Simulation summary

According to BEEF-vdW, Zr3PtS4Se2Te2 [P1] has a conduction-band effective mass of 0.59 m₀.
At the r²SCAN+D3(BJ) level, Sr2Au2AsPO8 [Amm2] shows a conduction-band effective mass of 0.45 m₀.
At the r²SCAN+rVV10 level, Nb2FePtSn2 [I-42d] (remark: doubtful) shows a conduction-band effective mass of 0.29 m₀.
According to HSE06, LiScSe2 [P-3m1] has a conduction-band effective mass of 0.60 m₀.
At the LDA level, NbIrSi [F-43m] shows a conduction-band effective mass of 0.18 m₀.
According to r²SCAN, Ca5Mg3Si4 [P-43m] has a conduction-band effective mass of 0.45 m₀.
According to rVV10, VCdI4 [C2/m] has a conduction-band effective mass of 0.45 m₀.
At the r²SCAN level, Li3PO4 [I-42m] shows a conduction-band effective mass of 0.61 m₀.
According to r²SCAN, MgBePb2P4 [I-4] (remark: doubtful) has a conduction-band effective mass of 0.22 m₀.
According to HSE06, Ag2BiGaS4 [I-4] (remark: doubtful) has a conduction-band effective mass of 0.71 m₀.
At the PBEsol level, ordered Rb0.5K0.5Se0.5S0.5 [P3m1] shows a conduction-band effective mass of 0.36 m₀.
According to r²SCAN+SOC, AgYTe2 [R3m] has a conduction-band effective mass of 2.18 m₀.
According to PBEsol, Hf2N2Te [Immm] (remark: doubtful) has a conduction-band effective mass of 0.32 m₀.
According to r²SCAN+D3(BJ)-ATM, Ba2ZnCd3O6 [C2] has a conduction-band effective mass of 0.28 m₀.
According to WC, half-Heusler TiCoAs has a conduction-band effective mass of 2.79 m₀.
According to HSE06, Cs4GaI5 [I4] (remark: doubtful) has a conduction-band effective mass of 0.75 m₀.
According to r²SCAN, RbPSe3 [Immm] (remark: doubtful) has a conduction-band effective mass of 0.57 m₀.
According to AM05, KGaSnSeS3 [P1] has a conduction-band effective mass of 0.48 m₀.
At the rVV10 level, La4TeSe3Cl4 [Fmm2] shows a conduction-band effective mass of 1.54 m₀.
At the EV93 level, CsAgHfF6 [P312] shows a conduction-band effective mass of 0.68 m₀.
At the PBEsol level, ScBi3As4O16 [P2] (remark: doubtful: two programs disagree under PBEsol) shows a conduction-band effective mass of 1.26 m₀.
At the LDA level, ordered In0.25Al0.75As0.25Sb0.75 [Amm2] (remark: doubtful: the gap is so narrow that the bands may be inverted) shows a conduction-band effective mass of 0.04 m₀.
According to TASK, Li2CaSe2 [P-3m1] has a conduction-band effective mass of 0.69 m₀.
According to PBEsol, ordered CsBeBr2.5Cl0.5 [Cm] has a conduction-band effective mass of 0.34 m₀.